Computed values

- trigonal Ga4N3P (space group P3m1): MACE-MPA-0 (machine-learned potential) volume 13.6 Å³/atom
- La2AlCd (space group Cmmm): PET-MAD-S 1.6 (machine-learned potential) volume 28.9 Å³/atom